Calculated properties

4H-SiC, O–S defect pair (O_C–S_C), 4H, charge state +1, S = 1/2, hh configuration on the C sublattice, approx. C1 symmetry by DD-PBE0 on HSE06 geometries (remark: probably depends on the cell's size; sensitive to the k-mesh) => N↑ − N↓ summed over all C atoms 0.23 electrons, N↑ − N↓ summed over all O atoms 0.03 electrons, N↑ − N↓ summed over all S atoms 0.03 electrons, N↑ − N↓ summed over all Si atoms 0.72 electrons
cubic diamond (C), substitutional Ru impurity, +1 charge state, electron spin 1/2, approximately tetragonal (D2d) center by HSE06 hybrid DFT => N↑ − N↓ summed over all C atoms 0.21 electrons, N↑ − N↓ summed over all Ru atoms 0.79 electrons
monoclinic ZrO2 [P21/c], C on O's site next to Mg on Zr's site, charge +1, spin 1/2, on the O site with 3 Zr at a mean 2.09 Å, about C1 symmetry by PBEsol on HSE06 geometries (remark: this charge is never the stable one) => N↑ − N↓ summed over all C atoms 0.49 electrons, N↑ − N↓ summed over all Mg atoms 0.07 electrons, N↑ − N↓ summed over all O atoms 0.28 electrons, N↑ − N↓ summed over all Zr atoms 0.16 electrons
monoclinic HfO2 [P21/c], C on O's site next to Sc on Hf's site, charge 0, spin 1/2, on the O site with 3 Hf at a mean 2.08 Å, about C1 symmetry by r²SCAN on HSE06 geometries => N↑ − N↓ summed over all C atoms 0.64 electrons, N↑ − N↓ summed over all Hf atoms 0.10 electrons, N↑ − N↓ summed over all O atoms 0.25 electrons, N↑ − N↓ summed over all Sc atoms 0.01 electrons